DFT results

Compound; Space group; System; Theory; Calculated energy band gap [eV]
cubic Sb₂Ga₂PAs₃; No. 216; -; revTPSS; 0.00
CSe2; P42/mnm; -; HSE06; 2.93
orthorhombic TbNiC₂; No. 38; -; HSE06; 0.00
tetragonal Pb₂Hg₂ZnSe₅; No. 119; in the Cd₂Hg₂ZnSe₅ lattice; r2SCAN; 0.82